r2SCAN+U run on Li2NiO2 (space group No. 164) finished: shear modulus G = 83 GPa, modulus of elasticity in tension = 206 GPa
r2SCAN+rVV10 run on Ho2CrO2S4 (space group No. 11) finished: E_form = -2.16 eV per atom
the RPA on formation and cohesion (on r2SCAN's orbitals) run on BeTiN2 (space group No. 115) finished: RPA atomization energy per atom = 5.50 eV per atom
r2SCAN+U+rVV10 run on FeCl2F (space group No. 71) finished: highest magnetic moment on any atom = 3.84 μB, magnetic polarization J = 0.00 T, energy of the lowest non-ferromagnetic order relative to the ferromagnetic state = -97 meV per magnetic atom
r2SCAN+rVV10 run on Bi2B9S9 (space group No. 2), spin-restricted finished: E_form = -0.40 eV per atom
a learned potential, on a structure that the potential relaxed and DFT didn't run on Ta4Al3 (space group No. 191) finished: MLIP-relaxed volume (no DFT relaxation) = 16.48 Å^3/atom, energy of formation ΔE_f from a machine-learned interatomic potential at the geometry optimized with that potential rather than DFT = -0.229 eV per atom, machine-learned force field energy above the hull of competing phases (MLFF-optimised geometry, not optimised by DFT) = 57 meV/atom
DFT (r2SCAN) run on Rh3Si (space group No. 82) (remark: the magnetic order is undecided) finished: highest magnetic moment on any atom = 0.25 μB, magnetic polarization J = 0.12 T, magnitude of the spin polarization at the Fermi level = 3 %, energy of the lowest non-ferromagnetic order relative to the ferromagnetic state = 0.9 meV per magnetic atom
r2SCAN-L run on Ba2Pd3Ge (space group No. 166) finished: magnetic moment per atom = 0.00 μB/atom
DFT (r2SCAN) run on NaReSiO6 (space group P-1) finished: E_form = -2.28 eV per atom
DFT (r2SCAN) run on Ce3EuErN5 (space group No. 2) (remark: 4f moments left out; the magnetic order is undecided) finished: highest magnetic moment on any atom = 6.49 μB, magnetic polarization J = 0.00 T, magnitude of the spin polarization at the Fermi level = 0.00 %, energy of the lowest non-ferromagnetic order relative to the ferromagnetic state = -4 meV per magnetic atom
r2SCAN+U run on olivine manganese orthogermanate finished: calculated smallest valence-to-conduction band separation at the same k-point = 1.88 eV
r2SCAN+rVV10 run on Zr2Te3F2 (space group No. 14) finished: calculated electronic band gap = 0.00 eV